Within HSE, an interstitial Ni atom in monoclinic HfO₂ (charge -1, spin 1/2, about C1 symmetry, nucleus: O with 1 Ni at 1.94 Å and 3 Hf at 2.07 to 2.15 Å, 1.94 Å from the atom with the most spin) (remark: this charge is never the stable one) is found to have an isotropic part of the ¹⁷O hyperfine tensor of -30.6 MHz, a ¹⁷O anisotropic HFCC A_aniso (A∥ = A_iso + 2A_aniso) of -10.8 MHz, an oxygen-17 quadrupole coupling constant (QCC) of -1.64 MHz, a quadrupole asymmetry parameter of 0.42, a Voronoi spin population of the atom of 0.055 electrons and a s-projected spin magnetization within the atom's PAW sphere of 0.004 electrons.
Within DD-PBE0 on HSE06 geometries, N on the O site in alpha-quartz SiO₂ (space group P3₂21) (charge 0, spin 1/2, about C1 symmetry, nucleus: O with 2 Si at 1.61 Å, 2.66 Å from the atom with the most spin) is found to have an isotropic part of the ¹⁷O hyperfine tensor of -12.4 MHz, a ¹⁷O anisotropic HFCC A_aniso (A∥ = A_iso + 2A_aniso) of -3.99 MHz, an oxygen-17 quadrupole coupling constant (QCC) of -5.33 MHz and a Voronoi spin population of the atom of 0.021 electrons.
Ge on Al's site next to interstitial H in alpha-Al2O3 (space group R-3c) (charge -1, spin 1/2, about C3 symmetry, nucleus: O with 4 Al at 1.84 to 1.99 Å, 5.09 Å from the atom with the most spin, mean of 3 alike) was studied in r2SCAN on HSE06 geometries (remark: in a test radical the isotropic part was over 25% off the all-electron value), where its isotropic part of the ¹⁷O hyperfine tensor equals -3.78 MHz and its ¹⁷O anisotropic HFCC A_aniso (A∥ = A_iso + 2A_aniso) equals -0.61 MHz.